Simulation summary

Compound, Space group, Method, Computed smallest direct gap [eV]
ScSBr, #12, HSE06+D3, 3.857